{"formula": "CH3CHCHC on the (111) surface of rhodium", "xc": "rev-vdW-DF2", "sum of net atomic Bader charges over the adsorbate [e]": -0.33, "change in work function due to adsorption of one adsorbate per 1.01 nm² [eV]": -0.54, "harmonic ν_max of the adsorbate [cm-1]": 3009}
{"formula": "SiCl3/Mo3Si(110) (Si-terminated)", "xc": "rev-vdW-DF2", "sum of net atomic Bader charges over the adsorbate [e]": -0.47, "change in work function due to adsorption of one adsorbate per 1.35 nm² [eV]": 0.54, "harmonic ν_max of the adsorbate [cm-1]": 482}
{"formula": "CH4 adsorbed on chlorinated rutile TiO2(110), with 2.6 terminal Cl and 2.6 bridging Cl per nm²", "case": "coverage 0.87 per nm², intact", "xc": "r2SCAN+rVV10", "adsorbate charge state from Bader charge analysis (net charge, electron gain negative) [e]": 0.02, "vacuum energy level shift on adsorption [eV]": -0.14}
{"formula": "B2H6 adsorbed on Si(110), with one H on each top Si atom", "case": "coverage 0.80 per nm², intact", "xc": "r2SCAN+rVV10", "adsorbate charge state from Bader charge analysis (net charge, electron gain negative) [e]": -0.01, "vacuum energy level shift on adsorption [eV]": -0.01}
{"formula": "hexafluoroacetylacetone (enol) adsorbed on TiN(111), with a full layer of NH in the places of the next N", "case": "adsorbed as the whole molecule, 1.08 per square nanometre", "xc": "r2SCAN+rVV10", "remark": "an idealized termination; a bond of the surface opens", "adsorbate charge state from Bader charge analysis (net charge, electron gain negative) [e]": -1.16, "adsorbate-induced work function change [eV]": 2.10}
{"formula": "Mo(cyclo[C(CHCH3)CHCHCHCHCH])(PhEt) adsorbed on Mo(110)", "case": "PhEt: ethylbenzene", "xc": "rev-vdW-DF2", "sum of net atomic Bader charges over the adsorbate [e]": -2.44, "change in work function due to adsorption of one adsorbate per 1.75 nm² [eV]": -1.13, "harmonic ν_max of the adsorbate [cm-1]": 3077}
{"formula": "SiMe3(NMe2) adsorbed on bare monoclinic WO3(001)", "case": "adsorbed as the whole molecule, 0.92 per square nanometre", "xc": "r2SCAN+rVV10", "adsorbate charge state from Bader charge analysis (net charge, electron gain negative) [e]": 0.15, "vacuum energy level shift on adsorption [eV]": -0.80}
{"formula": "CH3N(CH3)CH2CH2NCH3 adsorbed on Si-terminated CoSi2(111)", "xc": "rev-vdW-DF2", "sum of net atomic Bader charges over the adsorbate [e]": -0.63, "change in work function due to adsorption of one adsorbate per 1.12 nm² [eV]": -1.64, "harmonic ν_max of the adsorbate [cm-1]": 3044}
{"formula": "TiBr4 adsorbed on α-cristobalite SiO2(101) with 4.9 single silanols per nm²", "case": "coverage 0.61 per nm², intact", "xc": "r2SCAN+rVV10", "adsorbate charge state from Bader charge analysis (net charge, electron gain negative) [e]": 0.01, "vacuum energy level shift on adsorption [eV]": 0.30}
{"formula": "WOCl4 on a distorted clean cubic TaN(100) surface", "case": "adsorbed as the whole molecule, 0.65 per square nanometre", "xc": "r2SCAN+rVV10", "remark": "partly dissociated, with a bond stretched by over 18%; distant slab atoms move, so it may depend on the cell's size; the thin slab distorts; the surface is metastable, as it has a lower form", "adsorbate charge state from Bader charge analysis (net charge, electron gain negative) [e]": -1.83, "adsorbate-induced work function change [eV]": 1.39}
{"formula": "Al(CH2CHCH2)(C2H5)(ads) on IrAl(110) with Al/Ir termination", "xc": "rev-vdW-DF2", "sum of net atomic Bader charges over the adsorbate [e]": 0.46, "change in work function due to adsorption of one adsorbate per 1.02 nm² [eV]": -0.63, "harmonic ν_max of the adsorbate [cm-1]": 3066}
{"formula": "CH3C on the (10-15) surface of ruthenium", "xc": "rev-vdW-DF2", "sum of net atomic Bader charges over the adsorbate [e]": -0.53, "change in work function due to adsorption of one adsorbate per 1.35 nm² [eV]": -0.17, "harmonic ν_max of the adsorbate [cm-1]": 2956}